Computed values

The reaction Mo(NtBu)2(NMe2)2 → Mo(NtBu)2(NMe2)* + NMe2* (Mo(NtBu)2(NMe2)2 = bis(tert-butylimido)bis(dimethylamido)molybdenum) at a full inhibitor layer of aniline (bound by aniline → C6H6N* + ½ H2; 2.7 per nm²) on bare W(110) (1.48 nm² cell, gas at 10 Pa) was studied in transition-state theory on r²SCAN+rVV10 (remark: not checked against measurements; with estimated vibrations), where its log10(ν / s⁻¹) of the reaction out of the adsorbed state at 250 °C equals 9.3 and its log10 of the surface reaction rate constant relative to the adsorbed state, k in s⁻¹, T = 250 °C equals -14.3.